Crystal & Symmetry & Method & a [Å] & Unit-cell parameter c [Å] & D$_{calc}$ [g/cm3] & Mean NN distance [Å] & Smallest first-neighbour distance of hafnium [Å] & Longest Hf–neighbour distance in the first coordination sphere [Å] \\
\hline
PbAl2HfO6 & P4/mmm & DFT-PBEsol & 3.686 & 7.442 & 8.798 & 1.982 & 2.430 & 2.606 \\